compound  space group  experiment  method  formation energy [eV per atom]
AlY3S6  Pnnm  -  DFT-r2SCAN  -2.11
Pb2SrBaO6  Pmc21  -  DFT-r2SCAN  -1.92
Ga5Ni3Dy2  Ibam  -  DFT-r2SCAN  -0.66
NiAs-type NiTe  P63/mmc  formation enthalpy = -8.52 kcal/mol (NiAs type, 298 K)  DFT-r2SCAN  -0.15
Er2SiBr2  P-3m1  -  HSE06+D3  -1.54
WFe2Ba3O9  P63mc  -  r2SCAN+U  -2.59
Y2ZrN3  P-3m1  -  DFT-r2SCAN  -1.97
CdCu2Y2  Cmmm  -  DFT-r2SCAN  -0.33
MgPo  F-43m  -  DFT-r2SCAN  -0.77
Hf3SiO8  I-42m  -  DFT-HSE06  -3.41
ZrAl3-type Pd3Mn  -  -  DFT-r2SCAN  -0.37
TiScN2  R-3m  -  DFT-r2SCAN  -2.06
Ga2MgSiN4  I-42m  -  DFT-r2SCAN  -0.98
Sc2Pt3Ga5  Cmc21  -  DFT-r2SCAN  -0.90
TaZrN  P4/nmm  -  DFT-r2SCAN  -1.27
(CH3NH3)2CdBr4  Cmce  -  HSE06+D3  -0.51